Computed values

| Formula | Symmetry | Functional | Real relative permittivity (n² − k²) at 633 nm | Imaginary part of the dielectric constant at a wavelength of 633 nm |
|---|---|---|---|---|
| YMg5Cu2 | Immm | r2SCAN meta-GGA | -11 | 16 |
| Al1 B4 Hf1 | No. 191 | r2SCAN meta-GGA | 2.0 | 12 |
| Al1 Nb1 Pt2 | No. 123 | r2SCAN meta-GGA | -2.0 | 16 |
| NbRhZn | Imm2 | r2SCAN meta-GGA | 3.6 | 20 |
| ordered HfNiPdIn0.5Al0.5 | No. 115 | r2SCAN meta-GGA | 1.9 | 11 |
| Au1 Ba1 Ca1 Zn1 | No. 38 | r2SCAN meta-GGA | -6.6 | 9.9 |
| Bi1 Pd6 Zn1 | No. 123 | r2SCAN meta-GGA | -7.5 | 35 |
| Al1 Ca2 In8 | No. 123 | r2SCAN meta-GGA | -23 | 18 |
| Ge2 Hf1 Zn2 | No. 63 | r2SCAN meta-GGA | 4.0 | 32 |
| PtSc4Se2S | P2/m | r2SCAN meta-GGA | 2.8 | 9.3 |
| Y2Ru | P-62m | r2SCAN meta-GGA | 4.3 | 24 |
| Ga2 Ni1 Pt1 Sr1 | No. 129 | r2SCAN meta-GGA | -10 | 15 |